Calculated properties

Tl2GeSe3 (space group P-1)
functional: B3PW91
calculated E_g: 1.87 eV
experimental value: band gap = 1.7 eV (triclinic)

Ta2N2SO (space group P-1)
functional: DFT (PBEsol)
calculated E_g: 0.38 eV

Ga4TeSeS2, two-dimensional crystal, uniaxial strain of +0.75% parallel to the shortest primitive vector
functional: HSE06+D3(BJ)
calculated E_g: 2.43 eV

GdVO4 (space group I41/amd), +1.5% [110] uniaxial strain
functional: v2-sregTM
calculated E_g: 3.06 eV

Sc3BiO7 (space group Cmcm), in the unit cell of Y3BiO7
functional: DFT (r2SCAN)
calculated E_g: 1.72 eV

cubic Mn3B7O13Br boracite, ↑↑↓ spin order
functional: DFT (PBEsol)
calculated E_g: 1.48 eV

V2ZrPd4Ge2Si2 (space group Immm)
functional: hybrid DFT (HSE06)
calculated E_g: 0.00 eV

LiH3N3C3O3Cl (space group R3m)
functional: hybrid DFT (HSE06)
calculated E_g: 6.39 eV

Ca2SiS4 (space group P21/m)
functional: hybrid DFT (HSE06)
calculated E_g: 3.58 eV

MgHg2Zn3Te6 (space group Pmm2)
functional: DD-r2SCANH
calculated E_g: 1.50 eV

MoCo2NiSi5 (space group Cm), +1% [001] uniaxial strain
functional: DFT (PBEsol)
calculated E_g: 0.00 eV

PbLa2ZrO6 (space group R32)
functional: hybrid DFT (HSE06)
calculated E_g: 2.76 eV

Ge4SiC (space group P3m1), at 10 GPa
functional: GFN1-xTB (tight binding)
calculated E_g: 0.00 eV

Hf2Te (space group C2/m), +3% (001) biaxial strain, out-of-plane dimension fixed
functional: hybrid DFT (HSE06)
calculated E_g: 0.00 eV

Mn3FeAl4 (space group P4/mmm), -4.5% uniaxial strain along [001]
functional: MGGAC
calculated E_g: 0.00 eV

RuPt2NiAl4 (space group Cmmm), +2% biaxial strain parallel to (010)
functional: DFT (r2SCAN)
calculated E_g: 0.00 eV